{"compound": "clean AlN(10-10)", "system": "surface Al atom (bonded to 3 N, and to Co of the adsorbate; level with the adsorbate-free surface's top heavy atom) beside intact adsorbed CoCp(CO)2, adsorbed at a surface density of 1.08 × 10¹⁴ per cm²", "method": "r²SCAN on r²SCAN+rVV10 geometries", "ground-state Bader charge of Al [e]": 2.31, "Bader charge of Al with the core hole (hole charge included) [e]": 2.22}
{"compound": "adsorbate-free Al(111)", "system": "surface Al atom (bonded to 8 Al, and to Co of the adsorbate; 0.1 Å below the adsorbate-free surface's top heavy atom; one of 2 alike) beside the adsorbed product of the step Co(C5H5)(CO)* → Co(C5H5)* + CO* (earlier: CoCp(CO)2 dissociates at its bond to CO), adsorbed at a surface density of 0.91 × 10¹⁴ per cm²", "method": "r²SCAN on r²SCAN+rVV10 geometries", "remark": "the product may have lower forms", "ground-state Bader charge of Al [e]": 0.61, "Bader charge of Al with the core hole (hole charge included) [e]": -1.43}
{"compound": "corundum (Al2O3)", "system": "La–Ge complex (La(Al)–Ge(Al)), charge -1, atom: Al with 6 O at 1.90 to 1.94 Å, 3.2 Å from the defect", "method": "DFT (r2SCAN)", "ground-state Bader charge of Al [e]": 2.52, "defect-induced change in the Bader charge on aluminum [e]": 0.00}